Calculated properties

At the r2SCAN level, the (101) surface of Ti2GeSi3 (C2221) shows a surface energy σ of 1.75 J m⁻².

At the r2SCAN+rVV10 level, the (110) surface of LaBN2 (Cmc21) shows a surface energy σ of 1.18 J m⁻².

At the r2SCAN+rVV10 level, hexagonal In2SSe2 (P61) shows a mean atomic volume of 27.7 Å³ per atom.

At the r2SCAN level, rhombohedral CoInRu3Sc3 (R-3m) shows a maximum magnetic moment on an individual atom of 1.48 Bohr magnetons, a saturation magnetisation μ_0M_s of 0.00 T, a magnitude of the spin polarisation of the Fermi-level density of states of 0.00 % and an E(lowest non-FM order) − E(FM) of -122 meV per magnetic atom.

According to r2SCAN, a (01-12) slab of rhombohedral trimagnesium dinitride (Mg3N2) (R-3c) has an E_vac − E_VBM of 4.38 eV.

According to r2SCAN+rVV10, the (01-11) surface of KPrSnTe3 (P3m1) has a surface energy σ of 0.45 J m⁻².

At the r2SCAN level, orthorhombic strontium metatantalate (SrTa2O6) (Amm2) shows an elastic shear modulus of 95 GPa and an E of 240 GPa.

According to r2SCAN, trigonal CaHo2Te3 (P-3m1) has a formation energy of -1.63 eV per atom.

According to HSE06, NF3 (P-3) has a computed smallest direct gap of 9.17 eV.

According to r2SCAN, tetragonal MgNaRbSb (P4/nmm) has a minimum ħω_p over polarizations of 0.39 eV, a second-highest principal plasma energy divided by the highest of 1, a solar absorptivity of a planar surface of 68 %, a luminous transmittance in daylight (200 nm film) of 0.00 %, a plasmonic figure of merit −ε′/ε″ at 555 nm of 0.00 and an optical reflectivity at a wavelength of 555 nm of 31 %.

At the r2SCAN level, monoclinic Ge3Mn16SbTe8 (Cm) shows a mean atomic volume of 25.4 Å³ per atom.

According to HSE06+D3, hexagonal MoTe4W (P-6m2) has a computed Eg of 1.18 eV.